Simulation summary

Calculations on a nanosheet of ordered In₀.₈₇₅Ga₀.₁₂₅Se (space group Cm) (1 layer) with rVV10 yield a hole effective mass m_h* harmonically averaged over directions of 3.616 m0.
Calculations on Sn₃SrBaO₈ (space group Cm) with r2SCAN meta-GGA yield a hole effective mass m_h* harmonically averaged over directions of 2.583 m0, a median energy of optical excitations of 9.526 eV and an enthalpy of mixing ΔH_mix from the C2/m end members Ba₂Sn₃O₈ and Sr₂Sn₃O₈ of 7.585 meV/atom.
With r2SCAN+D3(BJ), we obtain for AgHS (space group Aem2) (remark: doubtful) a hole effective mass m_h* harmonically averaged over directions of 0.511 m0.
Calculations on Pb5SSe4 (space group I4/m) with r2SCAN meta-GGA yield a hole effective mass m_h* harmonically averaged over directions of 0.141 m0.